Calculated properties

Compound & Space group & Case & Method & Remark & Result \\
\hline
GaInZnO$_{4}$ & R3m, no. 160 & B$_{\mathrm{Ga}}$, ordered structure, neutral charge state, defect concentration 1×10²⁰ cm⁻³ & r2SCAN + T-matrix and Boltzmann transport & this method missed its lab check; the real, disordered material conducts heat much less well & mean phonon-defect scattering rate τ⁻¹ at a frequency of 1 THz 0.33 ns⁻¹; mean phonon-defect scattering rate τ⁻¹ at a frequency of 1.5 THz 2.4 ns⁻¹ \\
a-SiO$_{2}$ with a surface fluorine concentration of 4.1 at./nm² & - & etch step (*O)2SiF2 + CF4(g) → (*O)SiF3 + *OCF3 (CF4 breaking the Si-O back bond; once the site has reacted with 1 HF), site: Si, initial bonds: F 1.56 Å, F 1.57 Å, O 1.60 Å, O 1.60 Å, bond broken: 1.60 Å, cell area: 1.45 nm² & transition-state theory on HSE06-D3(BJ)//r2SCAN+rVV10 & r2SCAN+rVV10 missed its lab check on barriers; one patch of a glass that a learned potential made; one site of one small amorphous model; the surface is metastable, as it has a lower form & log10 of the elementary-step rate per free surface site in s⁻¹ from the gas at p = 1 Torr and T = 25 °C -54.0; log10 of the elementary-step rate per free surface site in s⁻¹ from the gas at p = 1 Torr and T = 250 °C -30.0; log10 of the elementary-step rate per free surface site in s⁻¹ from the gas at p = 1 Torr and T = 600 °C -17.1; log₁₀ of the surface reaction rate constant k (s⁻¹) from the adsorbed state at 25 °C -46.0; log₁₀ of the surface reaction rate constant k (s⁻¹) from the adsorbed state at 250 °C -21.2 \\
gas-phase dissociation VO(OEt)3⁻ → V(OEt)3⁻ + O & - & - & ωB97M-V//ωB97X-D3(BJ) & not checked against measurements & dissociation energy (T = 0 K) 6.58 eV \\
a 3-atom Mn cluster on bare wurtzite ZnO(10-10) & - & lowest form found, unreacted with the surface & r2SCAN+rVV10 & this method missed its lab check; the intact adatom is only metastable; rests on an intact structure that is metastable against reacting with the surface & −E$_{form}$ per atom of the adsorbed cluster, relative to isolated adatoms (positive = stable) 0.14 eV; detachment energy of one atom to an isolated adatom -0.07 eV \\
rearranged form of amorphous Si3N4 with F and NH & - & one impact of a neutral 50 eV Ar atom, incident at 75° from the normal, on a line that passes 0.80 Å from H 0.7 Å above the top and 1.53 Å from N at the top, slab at 0 K, depths below the host's highest atom, negative above it & r2SCAN molecular dynamics & one trajectory, not a mean; a learned potential made the glass & distance from the projectile to the nearest atom at 27.3 fs 2.28 Å; distance from the projectile to the nearest atom at 31.9 fs 2.65 Å; distance from the projectile to the nearest atom at 41.2 fs 2.91 Å; distance from the projectile to the nearest atom at 54.8 fs 1.60 Å; distance from the projectile to the nearest atom at 67.2 fs 2.55 Å; distance from the projectile to the nearest atom at 78.4 fs 3.64 Å \\
ZrHfO$_{4}$ & Pc, no. 7 & nearest-neighbor Sc$_{\mathrm{Hf}}$–La$_{\mathrm{Hf}}$ pair, polar orthorhombic phase, Hf and Zr in alternate (001) planes, charge -1, spin 1/2, about C1 symmetry, nucleus: Zr with 7 O at 2.02 to 2.29 Å, 2.09 Å from the atom with the most spin & HSE06 & this charge is never the stable one & quadrupolar coupling constant of ⁹¹Zr -14.1 MHz; asymmetry parameter η 0.59; atomic spin population (Voronoi partitioning) -0.014 electrons; spin-up minus spin-down s occupation in the atom's PAW sphere -0.003 electrons; PAW-sphere p spin population of the atom -0.001 electrons; d-orbital spin population in the atom's PAW sphere -0.011 electrons \\
monoclinic Ga$_{2}$O$_{3}$ & - & Pb$_{\mathrm{Ga}}$, 1×10²⁰ defects per cm³ on octahedral gallium sites, each of charge +1, ignoring scattering by free electrons and holes & HSE06 (partly with r2SCAN force constants) + T-matrix and Boltzmann transport & the same calculation in r2SCAN missed its lab check on dopants that give free carriers; the defect's scattering is probably a little low & mean phonon-defect scattering rate τ⁻¹ at a frequency of 1.5 THz 4.8 ns⁻¹; mean phonon-defect scattering rate τ⁻¹ at a frequency of 2 THz 44 ns⁻¹; mean phonon-defect scattering rate τ⁻¹ at a frequency of 3 THz 95 ns⁻¹; mean phonon-defect scattering rate τ⁻¹ at a frequency of 4 THz 74 ns⁻¹; mean phonon-defect scattering rate τ⁻¹ at a frequency of 6 THz 65 ns⁻¹ \\
amorphous multicomponent oxide with In, Ga and Zn cations in a mole ratio of 3:2:1 & - & O atom (bonded to 2 In and 1 Ga; 3.97 Å from the defect) at interstitial H (charge -1; as H on metal; nearest metals In at 1.9 Å, In at 1.9 Å, Zn at 2.3 Å, In at 2.7 Å and Ga at 3.3 Å) & r2SCAN & not checked against measurements; a learned potential made the glass; usually not the lowest form at this charge; without the cell's charged background, about 0.2 eV higher per unit of positive charge; with the core hole its sign may differ & ΔE$_{B}$(O 1s, initial state) with respect to the pristine-film O average 0.01 eV; ΔE$_{B}$(O 1s, initial state) with respect to the same site in the defect-free cell -0.09 eV \\
individual iridium atom adsorbed on the (110) surface of copper under an equibiaxial compressive strain of 3% & - & - & PBEsol & not checked against measurements; the adatom is metastable, as it's lower once it enters or rearranges the surface; the adatom is partly embedded, or the surface buckles under it & surface exchange barrier 0.074 eV \\
cubic diamond (C) & - & Pd$_{\mathrm{C}}$, charge +1, spin 1/2, about C3v symmetry, nucleus: Pd with 12 C at 1.85 to 2.56 Å, part of the defect, 1.86 Å from the atom with the most spin & DD-PBE0 on HSE06 geometries & - & atomic spin population (Voronoi partitioning) 0.200 electrons \\
a-In-Ga-O (cation ratio In:Ga = 1:5) & - & O atom (bonded to 3 Ga; 2.46 Å from the defect) at interstitial H (charge -1; as a hydroxyl; nearest metals Ga at 2.4 Å, Ga at 2.6 Å, Ga at 2.7 Å, Ga at 2.7 Å and Ga at 2.8 Å) & LAK on r2SCAN geometries & such values missed their lab check; a learned potential made the glass; metals trap two of the electrons, and in HSE06 such forms are almost never as stable as charge +1 & ¹⁷O quadrupole coupling constant (C_Q) 4.61 MHz \\
hydroxylated hexagonal La$_{2}$O$_{3}$(0001) (10.0 OH/nm²) & - & surface O atom (bonded to H and La, and to Hf of the adsorbate; donating an H bond to O; 0.2 Å above the adsorbate-free surface's top heavy atom) beside the adsorbed product of the step O-Hf(C5H5)(NMe2)2* + H2O → O-Hf(C5H5)(NMe2)(OH)* + HNMe2 (earlier: HfCp(NMe2)3 binds at O-H and loses NMe2 as HNMe2), at a coverage of 0.83/nm² & PBEsol ΔSCF on r2SCAN+rVV10 geometries & its lab check passed, but had no case like this; one of several forms of this termination; the surface is metastable, as it has a lower form; the substrate's O line converged slowly; the product may have lower forms; a little less sure, as it converged slowly & O 1s core-level shift with respect to the substrate line 2.13 eV \\
NbC & Fm$\bar{3}$m, no. 225 & Ir diffusion via vacancies, substitutional on the Nb site, paired with V_Nb & optB86b-vdW on r2SCAN geometries & not checked against measurements; activation energies built on it missed their lab check & 3D migration barrier 4.20 eV; highest saddle-point energy for solute jumps, relative to the most stable solute–vacancy pair 2.31 eV \\
Ge(100)-(2×1):H,OH (one of each per dimer, OH at the same end of every dimer in a row) & - & band of the bend of GeH bonded to three Ge (6 modes per cell) at the reacting site before the step O-H* + HfCl4 → O-HfCl3* + HCl, A$_{cell}$ = 1.3 nm² & r2SCAN+rVV10 & not checked against measurements & IR intensity per cell with the field normal to the surface 2.4 km/mol \\
Rh(acac) + HF → RhH(acac)F (oxidative addition, gas phase) & - & acac: acetylacetonate & ωB97X-D3(BJ) & a ground state's spin is unsure & ΔS‡(298 K, 1 bar) from separated reactants on the triplet surface -130.1 J/(mol K); zero-point component of ΔH‡ for the S = 1 pathway vs. separated reactants -5.3 kJ/mol \\
gaseous GaF3(OMe2) & - & name: (dimethyl ether)trifluorogallium & G0W0@ωB97X-D3(BJ)//ωB97X-D3(BJ) & not checked against measurements & binding energy of occupied level 2, counted from the highest, with levels of like energy grouped 14.0 eV; binding energy of occupied level 3, counted from the highest, with levels of like energy grouped 14.8 eV; binding energy of occupied level 4, counted from the highest, with levels of like energy grouped 15.2 eV; binding energy of occupied level 5, counted from the highest, with levels of like energy grouped 15.4 eV; binding energy of occupied level 6, counted from the highest, with levels of like energy grouped 15.9 eV; binding energy of occupied level 7, counted from the highest, with levels of like energy grouped 16.7 eV \\
amorphous Al2O3 with 7.2 F per nm² & - & surface Al atom (bonded to F and 2 O, and to C of the adsorbate; 1.1 Å below the adsorbate-free surface's top heavy atom) beside reacted CF2 (split into CF (on Al and O) and F (on Al)), coverage 0.90 per nm² & r2SCAN+rVV10 & one small patch, and a learned potential made the glass; the surface is metastable, as it has a lower form; other products may be lower & r(Al-F) 1.64 Å; shortest Al-O bond distance 1.74 Å; maximum bond distance r$_{max}$(Al–O) 1.83 Å; length of the Al-C bond to the adsorbed species 2.05 Å \\
rhodium (111) surface, bare before adsorption, with 24.1 × 10¹⁴ F atoms/cm² adsorbed & - & removal of one surface atom as RhF3(g), A = 0.75 nm² per surface cell & rev-vdW-DF2//r2SCAN+rVV10 & not checked against measurements; a rebuilt layer, which a real surface needn't reach; an upper bound; r2SCAN+rVV10's magnetism here may be an artefact & energy of removal at the most favourable site found, using surface ligands where any are needed 3.80 eV \\
zinc-blende SiGe & F$\bar{4}$3m, no. 216 & Pt$_{\mathrm{Si}}$, an ordered alloy, charge +1, spin 1/2, about C3v symmetry, nucleus: Pt with 4 Ge at 2.42 to 2.43 Å, part of the defect and with the most spin & PBEsol on HSE06 geometries & sensitive to the k-mesh & atomic spin population (Voronoi partitioning) 0.180 electrons \\
dissociation of adsorbed CH$_{3}$CH(CH$_{3}$)OH into adsorbed CH$_{3}$C(CH$_{3}$)OH and H on (CH$_{3}$)$_{3}$CN-precovered Mo(110) (2.9 (CH$_{3}$)$_{3}$CN per nm²) & - & lateral cell area: 1.75 nm² & rev-vdW-DF2 & - & transition-state C–H bond length for the bond being broken 1.54 Å; magnitude of the imaginary frequency at the transition state in the rigid-slab approximation 998 cm⁻¹; net Bader charge of the adsorbate at the transition state -0.42 e; ΔZPE‡ (forward) -0.17 eV \\
hydroxylated m-HfO$_{2}$($\bar{1}$11) (2.3 terminal OH and 2.3 μ-OH per nm²) & - & band of the O-H stretch of hydrogen-bonded OH bonded to two Hf (the higher in wavenumber of 2 such; one mode per cell) at the reacting site after the step O-H* + Si(nPr)Cl3 → O-Si(nPr)Cl2* + HCl, A$_{cell}$ = 1.3 nm² & r2SCAN+rVV10 & not checked against measurements; the product may have lower forms & IR intensity per cell with the field normal to the surface 43 km/mol \\
NiSi & Pnma, no. 62 & H-O pair, with H interstitial and O substituting off-center for Ni,, MnP prototype, 96 atoms in the defect-free supercell & RPBE on rescaled r2SCAN geometries & not checked against measurements; may include binding to the vacancy beside O; only an order of magnitude, with no vibrational entropy & common logarithm of the equilibrium pair formation constant at 100 °C (pairs over the product of unbound solutes, each normalised per host atom, at infinite dilution) 6.3; common logarithm of the equilibrium pair formation constant at 400 °C (pairs over the product of unbound solutes, each normalised per host atom, at infinite dilution) 3.9 \\
gaseous Ti(OMe)2 & - & name: dimethoxotitanium & G0W0@ωB97X-D3(BJ)//ωB97X-D3(BJ) & not checked against measurements & binding energy of occupied level 1, counted from the highest, with levels of like energy grouped 6.6 eV; binding energy of occupied level 2, counted from the highest, with levels of like energy grouped 7.8 eV; binding energy of occupied level 3, counted from the highest, with levels of like energy grouped 10.2 eV; binding energy of occupied level 4, counted from the highest, with levels of like energy grouped 10.7 eV; binding energy of occupied level 5, counted from the highest, with levels of like energy grouped 14.3 eV; binding energy of occupied level 6, counted from the highest, with levels of like energy grouped 15.2 eV \\
rutile GeO$_{2}$ & - & vanadium-for-Ge substitution, spin magnetic moments of 1 and 2 μB in charge states 0 and -1, respectively & r2SCAN & this method missed its lab check & acceptor ionization energy (0/1−) 2.18 eV; transition level ε(0/1−) measured down from the CBM 0.32 eV \\
amorphous In-Ga-Zn oxide (In:Ga:Zn = 4:1:1) & - & O atom (neighbours Ga at 1.80 Å (which has 4 O), In at 2.08 Å (5 O), In at 2.11 Å (6 O)), defect-free, quenched sample 5, 1 eV broadening, energy scale calibrated to ZnO's measured peak & LAK with a full core hole on r2SCAN geometries & not checked against measurements; a learned potential made the glass & X-ray absorption cross-section σ at O K-edge peak 1 of 3 1.11 Mb; O K-edge XAS intensity at the top of peak 2 of 3 (as a cross section) 0.80 Mb; O K-edge absorption cross section at the 3rd of 3 peaks 0.50 Mb \\
amorphous multicomponent oxide with In, Ga and Zn cations in a mole ratio of 3:1:1 & - & O atom (bonded to 2 In and 1 Zn at 1.91 to 2.12 Å), quenched, defect-free, sample ID 6 & r2SCAN with semicore states & such values missed their lab check; a learned potential made the glass & ¹⁷O quadrupole coupling constant (C_Q) 4.27 MHz \\
zinc-blende SiC & - & Cr$_{\mathrm{Si}}$, 3C, Q = +1, total spin 1/2, approximately D$_{2d}$ site symmetry & PBEsol on HSE06 geometries & - & total spin population on the C atoms -0.16 electrons; total spin population on the Cr atoms 1.08 electrons; total spin population on the Si atoms 0.08 electrons \\
O migration toward the Sc-terminated (010) face of ScSi from below & - & axes c < a < b, 1.7 O atoms/nm², from its most stable site 2.15 to 4.3 Å deep to that up to 2.15 Å deep & BEEF-vdW + harmonic transition-state theory on rescaled rev-vdW-DF2 geometries and vibrations & not checked against measurements; run without spin, though it may be magnetic & log10 k (k in s⁻¹) at 200 °C 1.3; log10 k (k in s⁻¹) at 300 °C 3.3; log10 k (k in s⁻¹) at 400 °C 4.8 \\
water-induced Si–O bond scission in aqueous Si(OH)$_{2}$F-OSiH$_{3}$ (a molecular model of SiO$_{2}$) & - & associative route in pure H₂O, 6 explicit waters in addition to the reactants & r2SCAN-D4/SMD//B3LYP-D4 & this method missed its lab check & ΔG‡ at 25 °C (maximum rise in G from the reactants or any prior minimum) 42.2 kJ/mol; base-10 logarithm of the per-bond Eyring rate (s⁻¹) in neat water at 25 °C 5.4 \\
V_Si near the interface of SiO$_{2}$ on the 4H polytype of SiC, (1$\bar{1}$00) face & - & 3.8 Å past interface 2 into 4H-SiC, position bonded to 4 carbon atoms & HSE06 & one site in one model; this method missed its lab check & isotropic C$\bar{1}$3 hyperfine coupling of the atom with the largest spin density, charge state -1 39.5 MHz \\
Si(001) with an overlayer of HfO$_{2}$ & - & O atom (bonded to 2 Hf at 1.94 to 1.96 Å with an angle of 136°; 2.5 Å from the defect's centre; 7.0 Å into the amorphous HfO2 from the other interface) at an O vacancy (charge +2; 6.6 Å into the amorphous HfO2 from the interface) in a stack & HSE06 ΔSCF & atoms' shifts narrowly missed their lab check; one small model of the interface & E$_{B}$(O 1s, with defect) − E$_{B}$(O 1s, same atom without defect) 0.28 eV \\
Ag-for-Rh substitution at the Σ5 (310)[001] symmetric tilt grain boundary in RhAl of CsCl type & - & most compressed Rh substitutional site, solute coverage 1/0.84 nm⁻² & r2SCAN & not checked against measurements & energy change on moving the solute from a substitutional site in bulk RhAl to the segregation site -0.32 eV \\